Task: estimate the r2SCAN + T-matrix and Boltzmann transport result for Rh on Ga's site in β-Ga2O3 in C2/m (octahedral Ga site, neutral, 1e20 defects/cm³) (remark: this method missed its lab check).
Answer: mean inverse phonon lifetime at 1.5 THz from the defect mass difference alone 0.11 ns⁻¹, mean inverse phonon lifetime at 2 THz from the defect mass difference alone 0.46 ns⁻¹, mean inverse phonon lifetime at 3 THz from the defect mass difference alone 3.4 ns⁻¹, mean inverse phonon lifetime at 4 THz from the defect mass difference alone 15 ns⁻¹ and mean inverse phonon lifetime at 6 THz from the defect mass difference alone 9.7 ns⁻¹